Si(001)-(2×1):Cl at an in-plane strain of +3.0%, reaction SiCl2(g) + Cl* → SiCl3* (insertion in a surface bond) at a surface Si atom, 2.51 nm² simulation cell / r2SCAN+rVV10 / ΔZPE‡ (transition state minus adsorbed state) 0.00 eV / difference in zero-point energy between the transition state and the separated reactants 0.02 eV / ZPE correction to the adsorption energy of the unreacted adsorbed state 0.01 eV / ZPE(product) − ZPE(separated reactants) 0.07 eV